Calculated properties

Q: What does r2SCAN+rVV10 give for Sr₅GeBi₂ (Pnma, no. 62)?
A: The average net Bader charge per Sr atom is 1.32 e, the average net Bader charge per Ge atom is -2.45 e and the average net Bader charge per Bi atom is -2.06 e.

Q: What does DFT-r2SCAN give for Ti2Nb6Mo (P-1)?
A: The formation energy per atom is 0.00 eV atom⁻¹.

Task: estimate the r2SCAN+rVV10 result for Fe(H₂PO₂)₃ (R3̄, no. 148).
Answer: average Bader volume per Fe atom 7.5 Å3, average Bader volume per H atom 8.1 Å3, average Bader volume per P atom 4.5 Å3 and average Bader volume per O atom 15.4 Å3

Q: What does DFT-r2SCAN give for Y₃Ni₂Sn₇ (Cmmm, no. 65)?
A: The density of states at the Fermi energy is 0.30 per eV per atom.

Task: estimate the DFT-r2SCAN result for Hf₂MoCu (P4/mmm, no. 123).
Answer: formation energy per atom -0.12 eV atom⁻¹

Task: estimate the r2SCAN+rVV10 result for FrAgS (Cmcm, no. 63).
Answer: V/N 33.8 Å3/atom

Q: What does r2SCAN+rVV10 give for Cs₄AgAuAs₂ (C2/m, no. 12)?
A: The mh* along b is 0.87 m0, the mh at 14° to the (001) plane normal is 2.0 m0 and the m* of holes at 14° from the a-axis is 3.2 m0.

Task: estimate the DFT-r2SCAN result for CaAgIn₆ (P4/mmm, no. 123).
Answer: V/N 26.6 Å3/atom

Q: What does DFT-r2SCAN give for TiFeAl₂ (F4̄3m, no. 216)?
A: The ε2^inter(0.5 eV) is 42, the ε2^inter(0.75 eV) is 21, the ε2^inter(1 eV) is 28, the ε2^inter(1.25 eV) is 38, the ε2^inter(1.5 eV) is 38 and the ε2^inter(2 eV) is 23.

Q: What does DFT-r2SCAN give for ScIr2Al (P4/mmm)?
A: The V/N is 14.9 Å3/atom.

Q: What does DFT-HSE06 give for CrTa₂O₅N (P2₁, no. 4)?
A: The calculated VBM–CBM gap is 2.88 eV.

Q: What does DFT-r2SCAN give for ordered W₀.₇₅Mo₀.₂₅ (R3̄m, no. 166)?
A: The 5d orbital population per W atom (occupied states) is 4.9, the occupied W 5d band center relative to the Fermi level is -3.21 eV, the 4d orbital population per Mo atom (occupied states) is 5.2 and the occupied Mo 4d band center relative to the Fermi level is -3.15 eV.